DFT results

regular Si-N bond near the interface of nitrided SiO2 on Si(001), 1.5 Å into the amorphous SiO2 from interface 1, total charge 0, reaction: Si-N + H2 → Si-H + H-N / RPBE (remark: one path at one site in one model; may include a change elsewhere in the stack; the reactants have a lower arrangement; not checked against measurements) / Ea,fwd: 1.86 eV / EFS − EIS: 0.13 eV
dangling bond on a silicon atom with two Si and one O nearest neighbors, in the vicinity of the HfSiO4/Si(001) interface, 0.6 Å into the Si from interface 2, the lower (001) face of Si against HfSiO4, total charge 0, reaction: Si• + HF → Si-F + H / LC-ωPBE (remark: one path at one site in one model; the released atom ends up bonded, not free; an end point may not be fully relaxed; more than one step, with one saddle converged; the path dips below its start; not checked against measurements) / Ea,fwd: 1.59 eV
oxygen vacancy (V_O) in the vicinity of the Si4O5N2/Si(001) interface, 1.9 Å into the amorphous Si4O5N2 from interface 1, total charge 0, reaction: among the atoms of Si-Si + H2O, a step that breaks Si-Si and O-H and forms Si-H and Si-H / r2SCAN (remark: one path at one site in one model; a more direct path may be much lower; not checked against measurements) / Ea,fwd: 0.85 eV / ETS − EFS: 0.71 eV
missing O atom near the interface of noncrystalline Al2O3 with the β-Ga2O3(-201) surface, 1.1 Å into the amorphous Al2O3 from interface 1, total charge 0, reaction: the O vacancy + H2 → 2 H on its cations / RPBE (remark: one path at one site in one model; not checked against measurements) / Ea,fwd: 0.47 eV / ETS − EFS: 2.33 eV / EFS − EIS: -1.87 eV
near-interface Si dangling bond with two Si and one O back-bonds at SiO2 on Si-strained Si0.75Ge0.25(001), 0.7 Å into the Si0.75Ge0.25 from interface 2, total charge 0, reaction: Si• + HF → Si-F + H / r2SCAN+rVV10 (remark: one path at one site in one model; the released atom ends up bonded, not free; not checked against measurements) / Ea,fwd: 0.76 eV / ETS − EFS: 1.67 eV / EFS − EIS: -0.92 eV
O vacancy in the vicinity of the a-InGaZnO4/a-SiO2 interface (model no. 2), 1.8 Å into the amorphous SiO2 from interface 1, total charge 0, reaction: Si-Si + NH3 → Si-NH2 + H-Si / HSE06 (remark: one path at one site in one model; may include a change elsewhere in the stack; more than one step, with one saddle converged; not checked against measurements) / Ea,fwd: 0.49 eV / ETS − EFS: 2.60 eV
•C≡Si3 defect near the interface of SiO2 on polar-face 4H-SiC in model 4, 0.8 Å into the 4H-SiC from interface 2, the C face, (000-1), of 4H-SiC against SiO2, total charge 0, reaction: C• + H2 → C-H + H / r2SCAN (remark: one path at one site in one model; the reactants have a lower arrangement; the same calculation in HSE06 missed its lab check) / Ea,fwd: 0.11 eV
near-interface oxygen vacancy in a-HfO2/a-Al2O3, 0.1 Å into the amorphous Al2O3 from interface 1, total charge +1, reaction: H in the O vacancy → the vacancy + H on a nearby anion / HISS (remark: one path at one site in one model; not checked against measurements) / Ea,fwd: 2.57 eV / ETS − EFS: 0.28 eV / EFS − EIS: 2.29 eV
regular Hf-O bonding site near the all-amorphous interface of HfO2 on In2O3, 2.0 Å into the amorphous HfO2 from interface 1, total charge 0, reaction: Hf-O + H2 → Hf-H + H-O / RPBE (remark: one path at one site in one model; may include a change elsewhere in the stack; not checked against measurements) / Ea,fwd: 0.92 eV / ETS − EFS: 0.52 eV / EFS − EIS: 0.41 eV
dangling bond on a Si atom with two Si-Ge bonds and one Si-Si bond near the interface of a HfO2/SiO2 gate stack on Si0.75Ge0.25(001) pseudomorphically strained to Si, 0.6 Å into the Si0.75Ge0.25 from interface 4, the lower (001) face of Si0.75Ge0.25 against SiO2, total charge 0, reaction: Si-H → bare Si + H on a nearby anion / RPBE (remark: one path at one site in one model; the same calculation in HSE06 missed its lab check) / Ea,fwd: 2.08 eV
near-interface oxygen vacancy in a-HfO2/a-InGaZnO4, 2.4 Å into the amorphous InGaZnO4 from interface 1, total charge +1, reaction: H in the O vacancy → the vacancy + H on a nearby anion / r2SCAN (remark: one path at one site in one model; not checked against measurements) / Ea,fwd: 1.15 eV
Al2O3/GaN(0001) interface with a nearby nitrogen vacancy, 6.2 Å into the GaN from interface 2, the N face, (000-1), of GaN against Al2O3, total charge +1, reaction: the N vacancy + H2 → 2 H on its cations / r2SCAN (remark: one path at one site in one model; not checked against measurements) / Ea,fwd: 0.09 eV / ETS − EFS: 2.04 eV / EFS − EIS: -1.94 eV
near-interface Si dangling bond with three C back-bonds at Al2O3/4H-SiC(0001), 0.8 Å into the 4H-SiC from interface 1, the Si face, (0001), of 4H-SiC against Al2O3, total charge 0, reaction: Si• + HF → Si-F + H / r2SCAN (remark: one path at one site in one model; a route with other bond changes is lower; not checked against measurements) / Ea,fwd: 0.88 eV / ETS − EFS: 0.76 eV
near-interface oxygen vacancy in a-HfO2/a-InGa3Zn2O8, 0.7 Å into the amorphous InGa3Zn2O8 from interface 1, total charge +1, reaction: H in the O vacancy → the vacancy + H on a nearby anion / HSE06 (remark: one path at one site in one model; not checked against measurements) / Ea,fwd: 0.85 eV / ETS − EFS: 1.18 eV / EFS − EIS: -0.34 eV
two-Si-backed N dangling-bond trap near the Si2N2O-on-Si(001) interface, 0.9 Å into the amorphous Si2N2O from interface 1, total charge +1, reaction: N-H + H in a bond of the channel → bare N + H2 / r2SCAN (remark: one path at one site in one model; a route with other bond changes is lower; an end point may not be fully relaxed; more than one step, with one saddle converged; not checked against measurements) / Ea,fwd: 1.77 eV / ETS − EFS: 1.23 eV
regular Si-O bonding site near the all-amorphous interface of HfO2 on SiO2, 1.3 Å into the amorphous SiO2 from interface 1, total charge 0, reaction: Si-O + HF → Si-F + H-O / HISS (remark: one path at one site in one model; an end point may not be fully relaxed; more than one step, with one saddle converged; the path dips below its start; not checked against measurements) / Ea,fwd: 1.34 eV
N3≡Si• dangling bond near the Si3N4/Al0.25Ga0.75N polar-face interfaces, 1.0 Å into the amorphous Si3N4 from interface 2, the N face, (000-1), of Al0.25Ga0.75N against Si3N4, total charge 0, reaction: Si• + H2 → Si-H + H / HSE06 (remark: one path at one site in one model; not checked against measurements) / Ea,fwd: 0.57 eV
an N dangling bond (backed by two Si) near the interface of Si3N4 on the polar faces of GaN, 1.8 Å into the amorphous Si3N4 from interface 2, the N face, (000-1), of GaN against Si3N4, total charge +1, reaction: among the atoms of N-H + H on an anion, a step that breaks N-H, N-Si and N-H and forms N-H, N-Si and N-H / HSE06 (remark: one path at one site in one model; a more direct path may be much lower; more than one step, with one saddle converged; not checked against measurements) / Ea,fwd: 1.75 eV / ETS − EFS: 2.68 eV
a Ge dangling bond (backed by three O) near the interface of GeO2 on Ge(001), 3.7 Å into the amorphous GeO2 from interface 2, total charge 0, reaction: Ge• + H2 → Ge-H + H / r2SCAN+rVV10 (remark: one path at one site in one model; not checked against measurements) / Ea,fwd: 1.19 eV / ETS − EFS: 0.12 eV / EFS − EIS: 1.07 eV
near-interface oxygen vacancy in a-Al2O3/a-In3GaZn2O8, 1.3 Å into the amorphous Al2O3 from interface 1, total charge +2, reaction: H in the O vacancy + H on a nearby anion → the vacancy + H2 / HSE06 (remark: one path at one site in one model; an end point may not be fully relaxed; may include a change elsewhere in the stack; the path dips below its start; not checked against measurements) / Ea,fwd: 0.09 eV / EFS − EIS: -0.29 eV
normal In-O bond near the interface of amorphous Al2O3 on bixbyite In2O3(001), 0.3 Å into the amorphous Al2O3 from interface 1, total charge 0, reaction: In-O + H2 → In-H + H-O / RPBE (remark: one path at one site in one model; the bonds that change differ from those named; not checked against measurements) / Ea,fwd: 0.19 eV
near-interface O vacancy at Al2O3 on cation-terminated In0.5Ga0.5As(001), 5.8 Å into the amorphous Al2O3 from interface 1, the upper cation-terminated (001) face of In0.5Ga0.5As against Al2O3, total charge +2, reaction: H in the O vacancy + H on a nearby anion → the vacancy + H2 / HSE06 (remark: one path at one site in one model; not checked against measurements) / Ea,fwd: 0.48 eV / ETS − EFS: 0.04 eV / EFS − EIS: 0.44 eV
Si dangling bond back-bonded to three Si atoms near the Al2O3/Si(001) interface, 0.9 Å into the Si from interface 1, the upper (001) face of Si against Al2O3, total charge 0, reaction: Si-H + H2O → Si-OH + H2 / RPBE (remark: one path at one site in one model; a route with other bond changes is lower; not checked against measurements) / Ea,fwd: 1.48 eV / ETS − EFS: 1.69 eV
Si dangling bond (backed by two O and one Ge) near the interface of SiO2 on Ge(001), 1.1 Å into the amorphous SiO2 from interface 2, total charge 0, reaction: Si-H → bare Si + H in a nearby bond / RPBE (remark: one path at one site in one model; a route with other bond changes is lower; the same calculation in HSE06 missed its lab check) / Ea,fwd: 3.09 eV / ETS − EFS: 0.91 eV